DFT results

* LaYSc2Pt4 [P4/mmm]: PET-MAD-S 1.6 (machine-learned potential) mixing enthalpy with respect to P4/mmm YScPt2 and P4/mmm LaScPt2 20.29 meV atom⁻¹